Simulation summary

According to HSE06 ΔSCF on r2SCAN geometries, a pair made of an O-site vacancy and a N-for-O substitution in B1 magnesium oxide (charge +1, atom: O with 6 Mg at 2.07 to 2.19 Å, 2.9 Å from the defect) (remark: such values missed their lab check) has an O 1s binding energy shift with respect to the pristine bulk of 0.56 eV.
According to PBEsol ΔSCF on HSE06 geometries, the mean line of the regular O atoms inside the amorphous SiO2 in a stack of monoclinic ZrO$_2$(001)/amorphous SiO$_2$ stack (remark: one small model of the interface; includes this model's interface dipole) has an O 1s core-electron binding energy (CEBE) minus its mean inside the monoclinic ZrO$_2$ of 1.99 eV.
According to LAK ΔSCF on r2SCAN geometries, an O atom (of a hydroxyl; neighbours Ga at 1.85 Å (which has 4 O), Zn at 1.99 Å (4 O); H at 0.975 Å; 0.98 Å from the defect) at an O vacancy holding two H (charge +2; as one H on metal and a hydroxyl; the missing O was bonded to 1 In, 1 Ga and 2 Zn; nearest metals Ga at 1.8 Å, In at 2.1 Å, Zn at 2.4 Å, Zn at 2.5 Å and In at 3.5 Å) in a-InGaZnO$_4$ (cooling rate 270 K/ps) (remark: a learned potential made the glass; without the cell's charged background, about 0.2 eV higher per unit of positive charge) has an O 1s binding energy relative to the average for oxygen in the defect-free film of 2.15 eV.
According to r2SCAN ΔSCF, Te on O's site in alpha-quartz SiO2 in P3221 (charge 0, atom: O with 2 Si at 1.61 to 1.63 Å, 3.5 Å from the defect) (remark: such values missed their lab check) has an O 1s binding energy shift with respect to the pristine bulk of -0.05 eV, an initial-state O 1s binding-energy shift with respect to the pristine crystal of 0.19 eV and a ΔE$_B$(O 1s) due to final-state effects (vs. the pristine host) of -0.24 eV.
According to HSE06 ΔSCF, an O atom (bonded to 3 Al at 1.74 to 1.85 Å; 2.4 Å from the defect's centre; 3.0 Å into the amorphous Al2O3 from the interface) at an O vacancy (charge 0; 1.9 Å into the amorphous Al2O3 from the interface) in a stack of amorphous HfO$_2$ film on amorphous Al$_2$O$_3$ (remark: atoms' shifts narrowly missed their lab check; one small model of the interface; the band offset between the layers probably has the wrong sign) has an O 1s binding energy shift relative to the average inside the defect-free amorphous HfO$_2$ of 0.76 eV.
According to PBEsol ΔSCF on r2SCAN geometries, the O interstitial in zinc-blende gallium arsenide (charge 0, atom: O with 1 As at 1.76 Å and 1 Ga at 1.83 Å, part of the defect) (remark: such values missed their lab check; one k-point can split like atoms by about 0.3 eV; less sure, as charge may have moved towards the hole) has an O 1s XPS chemical shift vs. O on the As site (q = +1) of -0.92 eV.
According to PBEsol ΔSCF on HSE06 geometries, an O atom (bonded to 1 Si at 1.62 Å and 2 Hf at 2.11 to 2.31 Å; 0.2 Å into the amorphous SiO2 from the SiO2/HfO2 interface nearest the channel's lower face) in a stack of HfO2/nitrided SiO2 on Si(001) (remark: atoms' shifts narrowly missed their lab check; one small model of the interface; a final state kept from drawing electrons into an empty level) has an O 1s core-electron binding-energy shift ΔE$_b$ against the interior average of the amorphous SiO$_2$ on the top face of the channel of -0.27 eV, an initial-state term of the O 1s XPS chemical shift, measured from the mean peak position within the amorphous SiO$_2$ layer on the upper channel surface of 0.20 eV and an O 1s final-state shift vs. the mean peak position inside the a-SiO$_2$ on the channel's top face of -0.47 eV.
At the RPBE ΔSCF on r2SCAN+rVV10 geometries level, an O atom (bonded to C and Si, and to Ir of the surface) of intact adsorbed SiMe3(OMe) on bare (111)-oriented iridium surface (adsorbate coverage of 0.98 per nm²) (remark: not checked against measurements) shows a core-level O 1s binding-energy shift (relative to O bonded to C and Si in gaseous SiMe3(OMe), after adding the adsorbate-free surface's work function) of -0.27 eV.
According to HSE06 ΔSCF, an O atom (bonded to 2 Si at 1.60 to 1.63 Å with an angle of 138°; 2.0 Å into the amorphous SiO2 from the interface) in a stack of o-phase HfO$_2$(100) on an amorphous SiO$_2$ layer (remark: atoms' shifts narrowly missed their lab check; one small model of the interface; includes this model's interface dipole) has an O 1s XPS chemical shift referenced to the mean line in the interior of the orthorhombic HfO$_2$ of 1.02 eV.
According to r2SCAN ΔSCF on HSE06 geometries, an O atom (bonded to 2 Si at 1.63 Å with an angle of 128°; 3.2 Å from the defect's centre; 2.1 Å into the amorphous SiO2 from the interface) at an O dangling bond (backed by one Si) with Cl in place of the O (charge 0; 4.0 Å into the amorphous SiO2 from the interface) in a stack of SiO$_2$/Si(001) (remark: atoms' shifts narrowly missed their lab check; one small model of the interface) has a defect-induced shift in the O 1s binding energy of the same atom of -0.29 eV.
At the HSE06 ΔSCF on r2SCAN+rVV10 geometries level, an O atom (bonded to W) of intact adsorbed WOCl4 on non-crystalline Al$_2$O$_3$ carrying 7.2 OH per nm² of surface (adsorbate coverage of 0.90 per nm²) (remark: not checked against measurements; one small patch, and a learned potential made the glass; the surface is metastable, as it has a lower form; a bond of the surface opens; less sure, as electrons probably drifted into a level that the hole pulls down) shows an E$_B$(O 1s) − E$_B$(O 1s, O bonded to W in WOCl$_4$ gas) of -2.20 eV.
At the LAK ΔSCF on r2SCAN geometries level, an O atom (neighbours Zn at 1.94 Å (which has 4 O), Zn at 2.05 Å (4 O), In at 2.15 Å (6 O), In at 2.21 Å (5 O)) in amorphous indium gallium zinc oxide with an atomic ratio of In:Ga:Zn = 2:1:2 (pristine, quenched model 4) (remark: not checked against measurements; a learned potential made the glass) shows an O 1s binding energy relative to the average for oxygen in the defect-free film of 0.00 eV.